According to HISS, a single N-for-O substitution in an amorphous oxide with cation composition In:Ga:Zn = 10:1:1 (at an O site originally bonded to In at 2.08 Å, Zn at 2.09 Å, In at 2.11 Å, In at 2.52 Å, Fermi level at the conduction band minimum, against ½N2 and ½O2) (remark: a learned potential made the glass; not checked against measurements, and a related check on crystals missed; a single hole may be bound too weakly; one site in one model; may include the glass's own relaxation) has an E_form, charge state 0 of 5.14 eV.
At the r²SCAN+rVV10 level, the reaction Zn* + 2 F* + 2 Hhfac(g) → Zn vacancy + Zn(hfac)2(g) + 2 HF(g) at a top Zn atom (originally bonded to 4 F and 1 O) on fluorinated wurtzite ZnO(10-10) with 11.9 F/nm² (1.34 nm² slab cell) (remark: this method missed its lab check on which materials etch; a structure isn't fully relaxed; the surface is metastable, as it has a lower form) shows an energy change of the overall reaction per etched atom of 1.43 eV.
According to ωB97M(2) with measured sublimation enthalpies, the reaction Mo(acac)3(g) + 6 O3(g) → Mo(s) + 9 CO2(g) + 6 CO(g) + 21/2 H2(g) (acac: acetylacetonate) (remark: the same calculation in ωB97M-V missed its lab check) has a reaction enthalpy ΔH at T = 298 K of -41.45 eV.
At the B2GP-PLYP-D3(BJ)//ωB97X-D3(BJ) level, the gas-phase dissociative ionization e⁻ + RuH2(CO)3 → RuH(CO)3⁺ + H + 2 e⁻ (remark: not checked against measurements) shows a 0 K thermochemical threshold energy of 10.23 eV.